DFT results

Q: What does MS2 give for trigonal rubidium hexafluorozirconate (P-3m1, No. 164)?
A: The ΔEf is -3.4 eV/atom.

Q: What does r2SCAN+rVV10, corrected for spin-orbit coupling give for NaOsO3 (Pnma)?
A: The ΔEf is -1.5 eV/atom.

Q: What does PBEsol give for o-Ni4B3?
A: The ΔEf is -0.3 eV/atom.
Experiment gives Ni4B3 (Pnma) a formation enthalpy of -179.1 kJ/mol (orthorhombic, 298 K).

Q: What does r²SCAN give for perite PbBiO2Cl?
A: The ΔEf is -1.4 eV/atom.

Task: estimate the PBEsol result for alpha-NaVO3 (C2/c).
Answer: ΔEf -2.3 eV/atom
Measurements on it find a formation enthalpy of -1151 kJ/mol, or -2.3868 eV/atom (298 K).

Q: What does r2SCAN+rVV10 give for orthorhombic EuZnGeS4 (Fddd, No. 70)?
A: The ΔEf is -1.1 eV/atom.

Task: estimate the revPBE+D3 result for Ba2V2Te2O11 (P21/m).
Answer: ΔEf -2.1 eV/atom

Q: What does OFR2 give for chalcopyrite silver gallium ditelluride?
A: The ΔEf is -0.3 eV/atom.
In the lab, it shows a formation enthalpy of -140.2 kJ/mol.

Q: What does vdW-DF-cx give for delta-Y2S3 (P21/m)?
A: The ΔEf is -2.2 eV/atom.
Experiment gives it a formation enthalpy of -1180 kJ/mol, or -2.446 eV/atom (298 K).

Task: estimate the PBEsol result for C14 Laves phase NbFe2 (P6_3/mmc, No. 194).
Answer: ΔEf -0.2 eV/atom
As measured, NbFe2 (P63/mmc) has a formation enthalpy of -11.1 kcal/mol (298 K).

Q: What does r2SCAN+D3 give for c-boron monophosphide?
A: The ΔEf is -0.5 eV/atom.
Experiment gives it a formation enthalpy of -0.598 eV/atom (cubic, 298 K).

Q: What does optB86b-vdW give for tetragonal Hf3Ge2 (P4/mbm, No. 127)?
A: The ΔEf is -0.7 eV/atom.